Calculated properties

r2SCAN+rVV10//rev-vdW-DF2 gives *CH<sub>3</sub>CH + *O → *CH<sub>2</sub>CH + *OH on Rh(111) (remark: not checked against measurements; the slab's lower magnetic state isn't used) a reaction energy E<sub>rxn</sub>, non-interacting separate adsorbates of 0.12 eV.

ωB97X-D3(BJ) gives gaseous Zr(SH)2⁺ (doublet, cation of: bis(sulfanyl)zirconium) a min. Zr-S distance (centre to ligand) of 2.309 Å, a longest Zr–S distance from the central atom to a ligand of 2.336 Å and a θ_S-Zr-S of 102 deg.

ωB97M-V//ωB97X-D3(BJ) gives the gas-phase dissociative ionization e⁻ + Ru(CO)3(PMe3) → Ru(CO)3⁺ + PMe3 + 2 e⁻ (remark: not checked against measurements; far from the other functionals) a thermochemical onset at 0 K of 9.20 eV.

harmonic transition-state theory on rev-vdW-DF2 predicts that SiClF* → SiCl* + F* on the Si-terminated C54-TiSi<sub>2</sub>(111) surface (remark: this method missed its lab check on barriers) has a log₁₀ of the forward rate constant k<sub>f</sub> (s⁻¹) at 200 °C of 3.8, a log₁₀ of the forward rate constant k<sub>f</sub> (s⁻¹) at 300 °C of 5.3, a log₁₀ of the forward rate constant k<sub>f</sub> (s⁻¹) at 400 °C of 6.4 and a lg(k<sub>rev</sub>/s⁻¹) at 300 °C, site-normalised, unit coverages of 8.1.

r2SCAN+rVV10//rev-vdW-DF2 gives surface decomposition of AlH<sub>2</sub>(CH<sub>3</sub>)* to AlH(CH<sub>3</sub>)* + H* on the Al termination of θ-CuAl<sub>2</sub>(001) (remark: this method puts whole depositions too far uphill) a reaction energy E<sub>rxn</sub>, non-interacting separate adsorbates of 0.36 eV.

optB88-vdW//rev-vdW-DF2 predicts that tetragonal Mo<sub>5</sub>Si<sub>3</sub> has an enthalpy of formation at 298 K (harmonic approximation) of -0.302 eV/atom.

rev-vdW-DF2//r2SCAN+rVV10 predicts that the etch step (*N)2(*NH)SiH + HF(g) + H2O(g) → (*N)2SiHF···*NH2 + H2O(g) (HF adding across the Si-N back bond (to *NH), with H2O as the proton's relay) on NH<sub>2</sub>/NH-terminated β-Si<sub>3</sub>N<sub>4</sub>(0001) (6.0 NH<sub>2</sub>/nm², 6.0 NH/nm²) (simulation box with 1.50 nm² in-plane area) (remark: not checked against measurements) has a total binding energy of the two coadsorbed reactants relative to the free molecules and surface (negative if bound) of -1.07 eV, a reaction energy from separated reactants to separated products of -0.03 eV, an energy change on forming the adsorbed products from the separated reactants of -0.64 eV and an energy required to desorb the volatile reaction product of 0.60 eV.

PBEsol + Landauer transport predicts that S at the Σ7 (321)[-111] symmetric tilt grain boundary in fcc Ir (substituting for Ir, 3.62 solute atoms per nm²) (remark: the same calculation in r2SCAN missed its lab check on pure metals' clean boundaries; the solute changed the boundary's structure; may not be converged) has a solute contribution to the specific grain boundary resistance of 0.016 fΩ m², a resistance-area product of 0.740 fΩ m², an electron reflection coefficient R (mean) of 59.9 % and an area-normalised Landauer conductance, G/A of 0.8092 ×10¹⁵ S/m².